HfZr3Rh2 [P4mm]; r2SCAN; resistivity–mean free path product along the worst axis 18.0 ×10⁻¹⁶ Ω m²
tetragonal SnGa₄Au₃Ba₂ [P-4m2]; r2SCAN; resistivity–mean free path product along the worst axis 35.1 ×10⁻¹⁶ Ω m²
orthorhombic Sc₂LaS₄ [Cmcm]; r2SCAN; resistivity–mean free path product along the worst axis 80.1 ×10⁻¹⁶ Ω m²
tetragonal Co₄YLaP₄ [P4/mmm]; r2SCAN; resistivity–mean free path product along the worst axis 15.0 ×10⁻¹⁶ Ω m²; spin polarization of the current 20 %
monoclinic Sn₂InMg₃ [C2/c]; r2SCAN; resistivity–mean free path product along the worst axis 25.8 ×10⁻¹⁶ Ω m²
monoclinic ZrInSe₂ [C2/m]; r2SCAN+rVV10; resistivity–mean free path product along the worst axis 74.7 ×10⁻¹⁶ Ω m²
hexagonal SnAuLa [P6₃/mmc]; r2SCAN; resistivity–mean free path product along the worst axis 227 ×10⁻¹⁶ Ω m²
orthorhombic Pd₂Rh₃V₃ [Pmmm]; r2SCAN; resistivity–mean free path product along the worst axis 17.3 ×10⁻¹⁶ Ω m²
tetragonal Cu₃RuSr₂Ge₄ [P-4m2]; r2SCAN; resistivity–mean free path product along the worst axis 95.7 ×10⁻¹⁶ Ω m²
orthorhombic GaZn₂Hf₂ [Cmmm]; r2SCAN; resistivity–mean free path product along the worst axis 22.6 ×10⁻¹⁶ Ω m²
tetragonal Al₃Zn₅Y₂ [P-4m2]; r2SCAN; resistivity–mean free path product along the worst axis 16.6 ×10⁻¹⁶ Ω m²
tetragonal GaIr₄Y₂Si₃ [P-4m2]; r2SCAN; resistivity–mean free path product along the worst axis 22.7 ×10⁻¹⁶ Ω m²
rhombohedral Pt₄Th₃ [R-3]; r2SCAN; resistivity–mean free path product along the worst axis 30.9 ×10⁻¹⁶ Ω m²
orthorhombic Ga₈Ir₃Sr₃ [Immm]; r2SCAN; resistivity–mean free path product along the worst axis 26.6 ×10⁻¹⁶ Ω m²
tetragonal Zn₅YBa₄ [P4/mmm]; r2SCAN; resistivity–mean free path product along the worst axis 35.1 ×10⁻¹⁶ Ω m²
Y6Rh2O [P21/c]; r2SCAN; resistivity–mean free path product along the worst axis 46.5 ×10⁻¹⁶ Ω m²; spin polarization of the current -1 %